DFT results

Crystal, Space group, Method, Frequency of the lowest Γ-point optical mode (negative values denote imaginary frequencies) [cm⁻¹], Mean electronic dielectric constant ε_∞, Directionally averaged long-wavelength refractive index, Optical anisotropy Δn (n_e − n_o)
Ca3BSbO3, #194, r2SCAN+D4, 75.41, 4.986, 2.233, -0.110